compound  symmetry  system  theory  remark  result
substitutional H on an O site in amorphous indium yttrium oxide (In/Y = 5/1)  -  Fermi level at the conduction band minimum, against ½O2 and ½H2  DD-PBE0  a learned potential made the glass; not checked against measurements; some of its traps are shallow in r2SCAN, and may ionise in a larger cell  std. dev. of formation energy over sites, q = -1 0.37 eV
O diffusion along the coincidence interface of Ir(111) with Al-terminated α-Al2O3(0001)  -  matched at 3:1 surface cells, rotated by 30°, Al2O3 strained by -1.1% and -1.1%  r2SCAN  this method missed its lab check; an idealized interface; the cell's two interfaces act on each other across the thin layer  segregation energy from the energetically most favorable site in bulk iridium (negative if exothermic) -1.75 eV
Mo_3 supported on β-Si₃N₄ (10-10) with 4.5 NH₂ per nm² and 4.5 NH per nm²  -  -  r2SCAN+rVV10  this method missed its lab check; reactions weren't searched for, so a lower one may exist  energy of the surface-bond-breaking configuration relative to the lowest-energy intact configuration -1.46 eV
gaseous TaO(OH)(OtBu)2  -  name: bis(tert-butoxo)(hydroxo)oxotantalum  ωB97M-V//ωB97X-D3(BJ)  not checked against measurements; the ion is at best metastable  adiabatic EA (anion relaxes to weakly associated fragments) -0.06 eV; vertical detachment energy of the anion (weakly bound fragments) 3.44 eV
interstitial oxygen near the interface between Al₂O₃ and Ge(001)  -  1.5 Å into the Ge from interface 2, the lower (001) face of Ge against Al2O3, bonded to 2 Ge at charge 0, bonded to 1 Al + 2 Ge at charge -2  HSE06  one site in one model; not converged with the cell's size; this method missed its lab check  Hubbard U of the defect level, U_eff, with q = -1 as the middle charge state -0.68 eV
α-Al2O3  R-3c  Hg on Al's site, charge 0, spin 1/2, about C1 symmetry, nucleus: O with 3 Al at 1.82 to 1.94 Å and 1 Hg at 2.08 Å, 3.0 Å from the atom with the most spin  HSE06  the sign means little, as η is near 1  CQ(¹⁷O) -2.87 MHz; asymmetry of the EFG tensor 0.97
amorphous In-Ga-Zn oxide (In:Ga:Zn = 2:3:1)  -  In atom (bonded to 6 O; to 5 O without the defect; 3.58 Å from the defect) at interstitial H (charge +1; as a hydroxyl; nearest metals Ga at 2.5 Å, In at 2.6 Å, In at 2.6 Å, In at 2.8 Å and Zn at 3.2 Å)  r2SCAN  such values missed their lab check, which had only other elements; a learned potential made the glass; includes a lasting rearrangement of the glass  C_Q (e²qQ/h) of ¹¹⁵In 246 MHz; asymmetry ηQ of the quadrupole coupling tensor 0.13
fluorinated monoclinic HfO2(-111), with 18.3 F per nm²  -  surface Hf atom (bonded to 3 O and 4 F, and to O of the adsorbate; 2.2 Å below the adsorbate-free surface's top heavy atom) beside intact adsorbed dicobalt hexacarbonyl tert-butylacetylene, coverage 0.76 per nm²  r2SCAN on r2SCAN+rVV10 geometries  the surface is metastable, as it has a lower form; a bond of the surface opens  ground-state Bader charge of Hf 2.72 e
clean C54 TiSi₂(001) surface  -  C atom (bonded to 3 H and N; one of 4 alike) of intact adsorbed Hf(NEtMe)4, coverage 0.64 per nm²  r2SCAN ΔSCF on r2SCAN+rVV10 geometries  not checked against measurements; the thin slab distorts; the surface is metastable, as it has a lower form  core-level C 1s binding-energy shift (relative to C bonded to 3 H and N in gaseous Hf(NEtMe)4, a mean over 4 such atoms, after adding the adsorbate-free surface's work function) -1.43 eV; initial-state part of the C 1s shift (relative to C bonded to 3 H and N in gaseous Hf(NEtMe)4, a mean over 4 such atoms, after adding the adsorbate-free surface's work function) 0.51 eV; final-state (screening) part of the C 1s shift (relative to C bonded to 3 H and N in gaseous Hf(NEtMe)4, a mean over 4 such atoms, after adding the adsorbate-free surface's work function) -1.94 eV
4H-carborundum  P6₃mc  Mg(Si)-Sc(Si) associate, 4H polytype, charge -1, spin 1, on the hexagonal site of Si and the quasi-cubic site of Si, about C1 symmetry, nucleus: C with 3 Si at 1.85 to 1.86 Å and 1 Mg at 2.14 Å, 3.3 Å from the atom with the most spin  DD-PBE0 on HSE06 geometries  the ground state is unsure  isotropic ¹³C hyperfine coupling constant 18.5 MHz; axial component b of the carbon-13 hyperfine tensor (A∥ = a + 2b) 22.8 MHz; Voronoi spin population of the atom 0.472 electrons
β-gallium sesquioxide  -  F(O)-Zn(Ga) associate, charge 0, on the O site with 3 Ga at 1.84 to 1.94 Å and the Ga site with 4 O at 1.84 to 1.87 Å  r2SCAN  such values missed their lab check, which had only other elements  average change in gallium 2p binding energy from its perfect-crystal value for 2 atoms 2.8 Å from the defect center (initial-state approximation) 0.38 eV; average change in gallium 2p binding energy from its perfect-crystal value for 2 atoms 3.1 Å from the defect center (initial-state approximation) -0.19 eV
amorphous In-Ga-Zn-O (In:Ga:Zn = 2:1:3)  -  O atom (of a hydroxyl; neighbours Zn at 2.00 Å (which has 4 O), In at 2.16 Å (6 O), In at 2.29 Å (5 O); H at 1.010 Å; 1.01 Å from the defect) at interstitial H (charge -1; as a hydroxyl; nearest metals Zn at 2.5 Å, Zn at 2.6 Å, Zn at 2.6 Å, Ga at 2.7 Å and In at 2.7 Å)  HSE06 ΔSCF on r2SCAN geometries  a learned potential made the glass; it may ionize in a larger cell; metals trap two of the electrons, and in HSE06 such forms are almost never as stable as charge +1; without the cell's charged background, about 0.2 eV higher per unit of positive charge  EB(O 1s) − ⟨EB(O 1s, defect-free film)⟩ 0.30 eV
a-ZrO₂/a-Al₂O₃ stack  -  O atom (bonded to 3 Zr at 2.04 to 2.21 Å; 2.0 Å from the defect's centre; 1.0 Å into the amorphous ZrO2 from the interface) at an O vacancy (charge +1; spin moment 1 μB; 1.8 Å into the amorphous ZrO2 from the interface) in a stack  HSE06  one small model of the interface  oxygen partial atomic charge (IAO scheme, ground state) -0.79 e
clean (-111)-oriented monoclinic ZrO₂ surface  -  surface Zr atom (bonded to 6 O, and to Si of the adsorbate; 1.1 Å below the adsorbate-free surface's top heavy atom) beside the adsorbed product of the step SiCl3* → SiCl2* + Cl* (earlier: Si2Cl6 dissociates at its bond to SiCl3; SiCl3 = trichlorosilyl), coverage 0.75 per nm²  HSE06 ΔSCF on r2SCAN+rVV10 geometries  its lab check passed, but had no case like this; its calibration, in a metal, may not carry over; the product may have lower forms; less sure for a transition metal in a compound  BE(Zr 3d5/2) relative to E_vac of the surface prior to adsorption (single-line experimental calibration) 186.28 eV
single Hf adatom at an A step (with a square microfacet) of Cu(111)  -  -  transition-state theory on RPBE with r2SCAN+rVV10's prefactor  the same calculation in r2SCAN+rVV10 missed its lab check on barriers; the adatom is metastable, as it's lower once it enters or rearranges the surface; the prefactor is assumed, and may be tenfold off; only a scale, as the barrier is under 3 kT  per-path rate constant for interlayer exchange down the step at 25 °C 1.4e+12 s⁻¹; per-path rate constant for interlayer exchange down the step at 100 °C 1.4e+12 s⁻¹; per-path rate constant for interlayer exchange down the step at 250 °C 1.4e+12 s⁻¹; per-path rate constant for interlayer exchange down the step at 400 °C 1.4e+12 s⁻¹
rhombohedral ZnInGaO₄ (IGZO)  R3m  Fe(In), ordered model, charge +1, 4 unpaired electrons, no free-carrier scattering, 1e20 defects/cm³  HSE06 (partly with r2SCAN force constants) + T-matrix and Boltzmann transport  the same calculation in r2SCAN missed its lab check on dopants that give free carriers; the defect's scattering is probably a little low; leaves out scattering by the defect's spin or reorientation; the change in the bonds probably reaches beyond the atoms calculated; the real, disordered material conducts heat much less well  average phonon-defect relaxation rate 1/τ at 0.5 THz, force-constant change only 0.020 ns⁻¹; average phonon-defect relaxation rate 1/τ at 1 THz, force-constant change only 0.31 ns⁻¹; average phonon-defect relaxation rate 1/τ at 1.5 THz, force-constant change only 1.7 ns⁻¹; average phonon-defect relaxation rate 1/τ at 2 THz, force-constant change only 4.8 ns⁻¹; average phonon-defect relaxation rate 1/τ at 3 THz, force-constant change only 53 ns⁻¹; average phonon-defect relaxation rate 1/τ at 4 THz, force-constant change only 68 ns⁻¹